orthorhombic W2Si3O12 (Pbcn) was studied in r²SCAN, where its density equals 4.55 g/cm³, its energy above competing phases equals 61 meV/atom and its cohesive energy equals 6.39 eV/atom. Within r²SCAN+rVV10, HgPbSb (P-6m2) is found to have a density of 10.25 g/cm³, an energy above competing phases of 92 meV/atom, a cohesive energy of 2.12 eV/atom and a states at Fermi level of 0.42 per eV per atom.